With LAK on r²SCAN geometries, we obtain for a Zn atom (bonded to 4 O; 3.34 Å from the defect) at interstitial H (charge -1; as H on metal; nearest metals Ga at 1.5 Å, Zn at 2.8 Å, Zn at 2.9 Å, Ga at 3.1 Å and Ga at 3.2 Å) in amorphous GaZnO_x (Ga/Zn = 1/1) (remark: such values missed their lab check; a learned potential made the glass; usually not the lowest form at this charge) a quadrupole coupling C_Q of ⁶⁷Zn of -24.6 MHz.
With HSE06 on r²SCAN geometries, we obtain for a Zn atom (bonded to 4 O; 3.64 Å from the defect) at an O vacancy (charge +2; the missing O was bonded to 3 In and 1 Zn; nearest metals In at 2.3 Å, In at 2.4 Å, In at 2.7 Å, Zn at 2.8 Å and Zn at 3.2 Å) in amorphous In-Zn oxide (In:Zn = 1:5) (remark: such values missed their lab check; a learned potential made the glass; the sign means little, as η is near 1) a quadrupole coupling C_Q of ⁶⁷Zn of -12.1 MHz.
With r2SCAN, we obtain for a Zn atom (neighbours O at 1.95, 1.98 and 2.02 Å; H at 1.75 Å; nearest metal Zn at 3.11 Å; 1.75 Å from the defect) at interstitial H (charge -1; as H on metal; nearest metals Zn at 1.7 Å, In at 1.9 Å, Zn at 2.9 Å, Zn at 3.4 Å and Ga at 3.5 Å) in a-InGaZnO (In:Ga:Zn = 2:1:3) (remark: such values missed their lab check; a learned potential made the glass; usually not the lowest form at this charge; includes a lasting rearrangement of the glass) a quadrupole coupling C_Q of ⁶⁷Zn of 14.3 MHz and a field-gradient asymmetry η of 0.74.
With HSE06 on r²SCAN geometries, we obtain for a Zn atom (bonded to 3 O and 1 H; to 4 O without the defect; 1.85 Å from the defect) at an O vacancy holding one H (charge -1; as H on metal; the missing O was bonded to 4 Zn; nearest metals Zn at 1.8 Å, Zn at 1.8 Å, Zn at 2.0 Å, Zn at 2.1 Å and Zn at 2.9 Å) in amorphous InZnO_x (In/Zn = 1/2) (remark: such values missed their lab check; a learned potential made the glass; it may ionize in a larger cell; metals trap two of the electrons, and in HSE06 such forms are almost never as stable as charge +1) a quadrupole coupling C_Q of ⁶⁷Zn of 24.9 MHz.
Calculations on a Zn atom (bonded to 4 O and 1 H; to 5 O without the defect; 1.85 Å from the defect) at an O vacancy with one H 3.9 Å away (charge -1; as H on metal; the missing O was bonded to 1 Ga and 3 Zn; the metals nearest to the vacant site are Ga at 1.6 Å, Zn at 1.6 Å, Ga at 2.0 Å, Ga at 3.2 Å and Ga at 3.3 Å) in amorphous In-Ga-Zn oxide (In:Ga:Zn = 1:3:2) with HSE06 on r²SCAN geometries (remark: such values missed their lab check; a learned potential made the glass; it may ionize in a larger cell; metals trap two of the electrons, and in HSE06 such forms are almost never as stable as charge +1) yield a quadrupole coupling C_Q of ⁶⁷Zn of -27.9 MHz.
With LAK on r²SCAN geometries, we obtain for a Zn atom (bonded to 5 O at 1.97 to 2.47 Å) in amorphous Ga-Zn oxide (Ga:Zn = 1:2) (defect-free, quenched sample 4) (remark: such values missed their lab check; a learned potential made the glass) a quadrupole coupling C_Q of ⁶⁷Zn of 17.9 MHz.
Calculations on a Zn atom (bonded to 4 O; 2.80 Å from the defect) at interstitial H (charge +1; as a hydroxyl; nearest metals Zn at 2.5 Å, Zn at 2.5 Å, Zn at 2.6 Å, Zn at 2.8 Å and Zn at 2.9 Å) in amorphous GaZnO_x (Ga/Zn = 1/5) with HSE06 on r²SCAN geometries (remark: such values missed their lab check; a learned potential made the glass; includes a lasting rearrangement of the glass) yield a quadrupole coupling C_Q of ⁶⁷Zn of -12.4 MHz.
With HSE06 on r²SCAN geometries, we obtain for a Zn atom (bonded to 4 O; 2.24 Å from the defect) at an O vacancy (charge +2; the missing O was bonded to 4 Zn; nearest metals Zn at 1.9 Å, Zn at 2.2 Å, Zn at 2.4 Å, Zn at 2.7 Å and Zn at 2.9 Å) in a-InGaZnO (In:Ga:Zn = 1:1:2) (remark: such values missed their lab check; a learned potential made the glass) a quadrupole coupling C_Q of ⁶⁷Zn of 28.4 MHz.
Calculations on a Zn atom (bonded to 4 O; 3.46 Å from the defect) at an O vacancy (charge 0; the missing O was bonded to 1 Ga and 3 Zn; nearest metals Ga at 1.4 Å, Zn at 1.7 Å, Zn at 1.8 Å, Zn at 2.5 Å and Zn at 3.5 Å) in a-InGaZnO (In:Ga:Zn = 1:3:6) with HSE06 on r²SCAN geometries (remark: such values missed their lab check; a learned potential made the glass) yield a quadrupole coupling C_Q of ⁶⁷Zn of 18.9 MHz.
With HSE06 on r²SCAN geometries, we obtain for a Zn atom (bonded to 4 O; 2.74 Å from the defect) at interstitial H (charge +1; as a hydroxyl; nearest metals In at 2.4 Å, Zn at 2.4 Å, In at 2.7 Å, Zn at 2.7 Å and In at 2.7 Å) in amorphous In-Zn oxide (In:Zn = 1:1) (remark: such values missed their lab check; a learned potential made the glass) a quadrupole coupling C_Q of ⁶⁷Zn of -20.2 MHz.
Calculations on a Zn atom (bonded to 4 O at 1.95 to 2.14 Å) in amorphous InZnO_x (In/Zn = 2/1) (defect-free, quenched sample 7) with LAK on r²SCAN geometries (remark: such values missed their lab check; a learned potential made the glass) yield a quadrupole coupling C_Q of ⁶⁷Zn of 33.5 MHz.
Calculations on a Zn atom (bonded to 4 O; 2.95 Å from the defect) at interstitial H (charge -1; as a hydroxyl; nearest metals In at 2.6 Å, Zn at 2.7 Å, In at 2.7 Å, Zn at 2.9 Å and Zn at 2.9 Å) in amorphous InZnO_x (In/Zn = 1/3) with r2SCAN (remark: such values missed their lab check; a learned potential made the glass; it may ionize in a larger cell; metals trap two of the electrons, and in HSE06 such forms are almost never as stable as charge +1; includes a lasting rearrangement of the glass) yield a quadrupole coupling C_Q of ⁶⁷Zn of -21.3 MHz and a field-gradient asymmetry η of 0.81.
Calculations on a Zn atom (bonded to 4 O; 3.33 Å from the defect) at interstitial H (charge +1; as a hydroxyl; nearest metals Ga at 2.4 Å, Zn at 2.6 Å, In at 2.7 Å, Ga at 3.2 Å and Zn at 3.3 Å) in low-density amorphous InGaZnO$_{4}$ (4.75 g/cm³) with HSE06 on r²SCAN geometries (remark: such values missed their lab check; a learned potential made the glass; includes a lasting rearrangement of the glass) yield a quadrupole coupling C_Q of ⁶⁷Zn of -15.1 MHz.
Calculations on a Zn atom (bonded to 4 O; 3.34 Å from the defect) at an O vacancy (charge +2; the missing O was bonded to 3 In; nearest metals In at 2.1 Å, In at 2.3 Å, In at 2.4 Å, In at 3.0 Å and In at 3.2 Å) in a-InGaZnO (In:Ga:Zn = 5:1:6) with HSE06 on r²SCAN geometries (remark: such values missed their lab check; a learned potential made the glass) yield a quadrupole coupling C_Q of ⁶⁷Zn of -28.4 MHz.